monoclinic HfO2 [P21/c], Ba on Hf's site, charge -2
functional: DFT (r2SCAN)
O Bader charge averaged over 2 atoms of the type with the lower signed value among 2 types 2.4 Å from the defect center: -1.31 e
q_Bader(O) for one atom 2.4 Å from the defect center (higher of 2 distinct values at this distance): -1.27 e
atoms-in-molecules (AIM) charge of one oxygen atom 2.5 Å from the defect's center: -1.33 e
O Bader charge averaged over 2 atoms of the type with the lower signed value among 2 types 2.6 Å from the defect center: -1.35 e
q_Bader(O) for one atom 2.6 Å from the defect center (higher of 2 distinct values at this distance): -1.28 e
atoms-in-molecules (AIM) charge of one hafnium atom 3.4 Å from the defect's center: 2.61 e

amorphous SiO2 with 2.1 OSiMe3 and 2.1 OH per nm², surface O atom (bonded to H and Si; donating an H bond to O; 3.2 Å below the surface's top heavy atom; one of 2 alike)
functional: r2SCAN on r2SCAN+rVV10 geometries
remark: one small patch, and a learned potential made the glass; the surface is metastable, as it has a lower form
O Bader charge (ground state): -1.50 e
final-state partial charge on O from Bader analysis, including the charge of the core hole: -0.85 e
peak-to-peak variation of the initial-state oxygen 1s shift among like atoms: 0.30 eV

corundum (Al2O3), P dopant on an Al site, charge 0, atom: O with 3 Al at 1.78 to 1.92 Å, 2.4 Å from the defect
functional: DFT (r2SCAN)
net Bader charge on O in the ground state: -1.61 e
Bader charge difference Δq of O (defective minus pristine crystal): 0.06 e